Calculated properties

Cu (111), bare, RuO4 adsorbed on a full inhibitor layer of thiophene (bound by thiophene → C4H3S* + ½ H2; 4.7 per nm²), less one molecule per cell,, 1.48 nm² cell, gas at 10 Pa by transition-state theory on optB88-vdW//r2SCAN+rVV10 (remark: not checked against measurements; with estimated vibrations) → log₁₀ of the equilibrium fractional surface coverage of the undissociated molecule at 250 °C, reactions excluded 0.0
Ru (0001), bare, (cyclopentadienyl)tris(dimethylamido)hafnium adsorbed on a full inhibitor layer of octylphosphonic acid (bound by OctPO3H2 → PC8H18O3* + ½ H2; 5.7 per nm²), 1.57 nm² cell by optB88-vdW//r2SCAN+rVV10 (remark: not checked against measurements) → adsorption energy for molecular (undissociated) adsorption, negative if favourable -0.69 eV
wz-CoO(0001) with 5.7 bridging OH nm⁻², as a model of the native oxide on cobalt, reaction O-[C6H11]* + MoCl5 → O-MoCl4* + [C6H11]Cl* at a full inhibitor layer of 3-hexyne (bound by hexyne + H* → C6H11*; 2.8 per nm²), less one molecule per cell,, 1.40 nm² cell by optB88-vdW//r2SCAN+rVV10 (remark: not checked against measurements; other bonds change too; this method nearly closes the oxide's gap) → ΔE<sub>r</sub> for forming the adsorbed products from the non-interacting reactants -2.87 eV
bare TiN(100), Mo(CO)6 adsorbed on a full inhibitor layer of methanethiol (bound by MeSH → CH3S* + ½ H2; 6.2 per nm²), less one molecule per cell,, 1.78 nm² cell by r2SCAN+rVV10 → d(C_mol···H_inh), shortest 2.78 Å, precursor Mo height above the top non-hydrogen atom of the undisturbed layer 3.8 Å, net Bader charge of the adsorbed molecule -0.02 e